Computed values

Formula & Symmetry & Theory & Result \\
\hline
LaPt4Al & Cmmm & r2SCAN & PDOS(EF) of lanthanum 5d orbitals per eV per atom of La 0.26; PDOS(EF) of lanthanum 4f orbitals per eV per atom of La 0.035; PDOS(EF) of platinum 5d orbitals per eV per atom of Pt 0.20; PDOS(EF) of aluminum 3p orbitals per eV per atom of Al 0.23 \\
CuCrRhSe4 & Imma & r2SCAN & PDOS(EF) of copper 3d orbitals per eV per atom of Cu 0.35; PDOS(EF) of chromium 3d orbitals per eV per atom of Cr 0.19; PDOS(EF) of rhodium 4d orbitals per eV per atom of Rh 0.47; PDOS(EF) of selenium 4p orbitals per eV per atom of Se 0.47 \\
Mg-Pt-Ag compound Mg3Pt2Ag & P4/mmm & r2SCAN & PDOS(EF) of platinum 5d orbitals per eV per atom of Pt 0.16; PDOS(EF) of silver 4d orbitals per eV per atom of Ag 0.031 \\
RhAs2 (rhodium diarsenide) & Pnnm & r2SCAN & PDOS(EF) of rhodium 4d orbitals per eV per atom of Rh 0.33; PDOS(EF) of arsenic 4s orbitals per eV per atom of As 0.017; PDOS(EF) of arsenic 4p orbitals per eV per atom of As 0.23 \\
barium zinc indium germanide BaZnIn2Ge & Imm2 & r2SCAN & PDOS(EF) of barium 5d orbitals per eV per atom of Ba 0.20; PDOS(EF) of zinc 3d orbitals per eV per atom of Zn 0.006; PDOS(EF) of indium 5s orbitals per eV per atom of In 0.047; PDOS(EF) of indium 5p orbitals per eV per atom of In 0.23; PDOS(EF) of germanium 4s orbitals per eV per atom of Ge 0.042; PDOS(EF) of germanium 4p orbitals per eV per atom of Ge 0.21 \\
W-Ni-Rh compound WNi4Rh & C2/m & r2SCAN & PDOS(EF) of tungsten 5d orbitals per eV per atom of W 0.87; PDOS(EF) of nickel 3d orbitals per eV per atom of Ni 0.78; PDOS(EF) of rhodium 4d orbitals per eV per atom of Rh 1.10 \\
Zr-Co-Ag compound Zr2Co2Ag & P4/mbm & r2SCAN & PDOS(EF) of zirconium 4d orbitals per eV per atom of Zr 0.90; PDOS(EF) of cobalt 3d orbitals per eV per atom of Co 0.41; PDOS(EF) of silver 4d orbitals per eV per atom of Ag 0.056 \\
Pd6Ba2SbTe & C2/m & r2SCAN & PDOS(EF) of barium 5d orbitals per eV per atom of Ba 0.25; PDOS(EF) of palladium 4d orbitals per eV per atom of Pd 0.23; PDOS(EF) of antimony 5s orbitals per eV per atom of Sb 0.032; PDOS(EF) of antimony 5p orbitals per eV per atom of Sb 0.47; PDOS(EF) of tellurium 5s orbitals per eV per atom of Te 0.042; PDOS(EF) of tellurium 5p orbitals per eV per atom of Te 0.23 \\
Sr-Au-Al compound Sr2Au6Al3 & R-3c & r2SCAN & PDOS(EF) of strontium 4d orbitals per eV per atom of Sr 0.44; PDOS(EF) of gold 5d orbitals per eV per atom of Au 0.075; PDOS(EF) of aluminum 3p orbitals per eV per atom of Al 0.55 \\
YCr4Fe8 & I4/mmm & r2SCAN & PDOS(EF) of yttrium 4d orbitals per eV per atom of Y 0.42; PDOS(EF) of chromium 3d orbitals per eV per atom of Cr 0.96; PDOS(EF) of iron 3d orbitals per eV per atom of Fe 0.51 \\
Sc6Ge2P3Se & C2/m & r2SCAN & PDOS(EF) of scandium 3d orbitals per eV per atom of Sc 0.28; PDOS(EF) of germanium 4s orbitals per eV per atom of Ge 0.003; PDOS(EF) of germanium 4p orbitals per eV per atom of Ge 0.53; PDOS(EF) of phosphorus 3p orbitals per eV per atom of P 0.086; PDOS(EF) of selenium 4p orbitals per eV per atom of Se 0.064 \\
calcium zirconium platinum germanide Ca2ZrPt3Ge4 & P-4m2 & r2SCAN & PDOS(EF) of calcium 3d orbitals per eV per atom of Ca 0.19; PDOS(EF) of zirconium 4d orbitals per eV per atom of Zr 0.71; PDOS(EF) of platinum 5d orbitals per eV per atom of Pt 0.29; PDOS(EF) of germanium 4s orbitals per eV per atom of Ge 0.051; PDOS(EF) of germanium 4p orbitals per eV per atom of Ge 0.32 \\
TiRhPdIn & F-43m & r2SCAN & PDOS(EF) of titanium 3d orbitals per eV per atom of Ti 1.19; PDOS(EF) of rhodium 4d orbitals per eV per atom of Rh 0.86; PDOS(EF) of palladium 4d orbitals per eV per atom of Pd 0.45; PDOS(EF) of indium 5s orbitals per eV per atom of In 0.039; PDOS(EF) of indium 5p orbitals per eV per atom of In 0.50 \\
Zr2NiAs & P21/m & r2SCAN & PDOS(EF) of zirconium 4d orbitals per eV per atom of Zr 0.83; PDOS(EF) of nickel 3d orbitals per eV per atom of Ni 0.51; PDOS(EF) of arsenic 4s orbitals per eV per atom of As 0.008; PDOS(EF) of arsenic 4p orbitals per eV per atom of As 0.071 \\
Mg-Rh-Pt compound MgRh2Pt & Imma & r2SCAN & PDOS(EF) of rhodium 4d orbitals per eV per atom of Rh 1.00; PDOS(EF) of platinum 5d orbitals per eV per atom of Pt 0.47 \\
Sr2LaRh4Sn3 & P-4m2 & r2SCAN & PDOS(EF) of strontium 4d orbitals per eV per atom of Sr 0.35; PDOS(EF) of lanthanum 5d orbitals per eV per atom of La 0.34; PDOS(EF) of lanthanum 4f orbitals per eV per atom of La 0.054; PDOS(EF) of rhodium 4d orbitals per eV per atom of Rh 0.45; PDOS(EF) of tin 5s orbitals per eV per atom of Sn 0.020; PDOS(EF) of tin 5p orbitals per eV per atom of Sn 0.47 \\
Hf-Zr-Ru compound Hf5ZrRu4 & P4/mmm & r2SCAN & PDOS(EF) of hafnium 5d orbitals per eV per atom of Hf 0.34; PDOS(EF) of zirconium 4d orbitals per eV per atom of Zr 0.79; PDOS(EF) of ruthenium 4d orbitals per eV per atom of Ru 0.14 \\
AgNiPdO4 & Imma & r2SCAN+U & PDOS(EF) of silver 4d orbitals per eV per atom of Ag 0.27; PDOS(EF) of nickel 3d orbitals per eV per atom of Ni 0.15; PDOS(EF) of palladium 4d orbitals per eV per atom of Pd 0.045; PDOS(EF) of oxygen 2p orbitals per eV per atom of O 0.15 \\
barium platinum boride BaPt2B & Ima2 & r2SCAN & PDOS(EF) of barium 5d orbitals per eV per atom of Ba 0.40; PDOS(EF) of platinum 5d orbitals per eV per atom of Pt 0.25; PDOS(EF) of boron 2p orbitals per eV per atom of B 0.50 \\
Zr4PN2S & P-6m2 & r2SCAN & PDOS(EF) of zirconium 4d orbitals per eV per atom of Zr 0.68; PDOS(EF) of phosphorus 3p orbitals per eV per atom of P 0.093; PDOS(EF) of nitrogen 2p orbitals per eV per atom of N 0.069; PDOS(EF) of sulfur 3p orbitals per eV per atom of S 0.081 \\
Sr-Ni-Pt-Ga compound Sr2NiPt4Ga3 & P-4m2 & r2SCAN & PDOS(EF) of strontium 4d orbitals per eV per atom of Sr 0.34; PDOS(EF) of nickel 3d orbitals per eV per atom of Ni 1.22; PDOS(EF) of platinum 5d orbitals per eV per atom of Pt 0.23; PDOS(EF) of gallium 4s orbitals per eV per atom of Ga 0.073; PDOS(EF) of gallium 4p orbitals per eV per atom of Ga 0.39 \\
Dy-Co-In compound DyCo2In & Pmma & r2SCAN & PDOS(EF) of dysprosium 5d orbitals per eV per atom of Dy 0.56; PDOS(EF) of cobalt 3d orbitals per eV per atom of Co 0.62; PDOS(EF) of indium 5s orbitals per eV per atom of In 0.021; PDOS(EF) of indium 5p orbitals per eV per atom of In 0.23 \\
La-Rh-Bi compound LaRhBi3 & Pbcm & r2SCAN+rVV10 & PDOS(EF) of lanthanum 5d orbitals per eV per atom of La 0.35; PDOS(EF) of lanthanum 4f orbitals per eV per atom of La 0.11; PDOS(EF) of rhodium 4d orbitals per eV per atom of Rh 0.67; PDOS(EF) of bismuth 6s orbitals per eV per atom of Bi 0.036; PDOS(EF) of bismuth 6p orbitals per eV per atom of Bi 0.35 \\
lithium americium sulfide Li3AmS3 & R-3 & r2SCAN & PDOS(EF) of americium 6d orbitals per eV per atom of Am 0.032; PDOS(EF) of americium 5f orbitals per eV per atom of Am 1.08; PDOS(EF) of sulfur 3p orbitals per eV per atom of S 0.11 \\